DFT results

tetragonal YZrSi (space group P4/nmm) by DFT-r2SCAN → density of states at the Fermi energy 0.71 per eV per atom
NbOI2 (space group C2) by r2SCAN+rVV10 → n(Nb 4d) per atom summed over filled states 3.3, centroid of the occupied Nb 4d PDOS (E_VBM = 0) -2.88 eV, n(O 2p) per atom summed over filled states 4.7, centroid of the occupied O 2p PDOS (E_VBM = 0) -4.14 eV, n(I 5p) per atom summed over filled states 5.1, centroid of the occupied I 5p PDOS (E_VBM = 0) -2.48 eV
rhombohedral V2IrC (space group R3m) by DFT-r2SCAN → Re(ε) at 633 nm -6.1, imaginary part of the dielectric function at 633 nm 40
orthorhombic WNi2Pt (space group Pnma) by DFT-r2SCAN → 450 nm reflectance 62 %, 550 nm reflectance 62 %, 633 nm reflectance 61 %, 650 nm reflectance 61 %
triclinic Ca5Cu2Ir2O12 (space group P1) by DFT-HSE06 → theoretical bandgap 1.59 eV
hexagonal Nb4GaC2Sb (space group P-6m2) by DFT-r2SCAN → 450 nm reflectance 53 %, 550 nm reflectance 53 %, 633 nm reflectance 53 %, 650 nm reflectance 52 %
β-HBO2 by r2SCAN+rVV10 → pressure coefficient of the band gap dE_g/dP 165 meV/GPa, theoretical volumetric deformation potential of the energy gap -3.85 eV, theoretical direct-gap volume deformation potential a_V -3.82 eV, inverse volume compressibility 23.3 GPa
La2Pd3Cu (space group Pmm2) by DFT-r2SCAN → modulus of rigidity (G) 16.3 GPa, Young's modulus E 45.9 GPa, Poisson ratio 0.41, density ρ 8.28 g/cm^3, inverse volume compressibility 81.5 GPa, universal anisotropy factor A_U 2.2
orthorhombic Cs2RbRhO2 (space group Pnnm) by DFT-HSE06 → theoretical bandgap 2.64 eV
tetragonal Y2Pt5Cu2Ga (space group P4/mbm) by DFT-r2SCAN → Re(ε) at 633 nm -1.9, imaginary part of the dielectric function at 633 nm 24
tetragonal CaRuPdSi2 (space group I-4m2) by DFT-r2SCAN → CIE L* 75, CIELAB a* 6, CIELAB b* 4, C*_ab 7
hexagonal Zr6PtBi2 (space group P-62m) by DFT-r2SCAN → Re(ε) at 633 nm 0.56, imaginary part of the dielectric function at 633 nm 22